DFT results

aniline adsorbed on bare MgO(100), adsorbed as the whole molecule, 0.71 per square nanometre | r²SCAN+rVV10 | minimum N-Mg distance between adsorbate N and surface Mg: 2.34 Å | largest Δr(C–N) upon adsorption: 0.012 Å